HISS run on C3 Hf1 Nb2 W1 (R3m, #160) finished: density of electronic states g(E) within roughly 0.4 eV on either side of the Fermi level = 0.214 states/eV per atom
HSE run on Ni1 S2 Te1 (R3̄m, #166), neutral sulfur vacancy (VS), 28 atoms per supercell finished: density of electronic states g(E) within roughly 0.4 eV on either side of the Fermi level = 0.359 states/eV per atom
GAM run on Cu3 Sn1 (I4/mmm, #139), lithium-on-copper substitution (LiCu) (site 2 of 2), 1 out of 24 finished: density of electronic states g(E) within roughly 0.4 eV on either side of the Fermi level = 0.265 states/eV per atom
MS0 run on MgLa6Sn (P4/mmm) finished: density of electronic states g(E) within roughly 0.4 eV on either side of the Fermi level = 1.232 states/eV per atom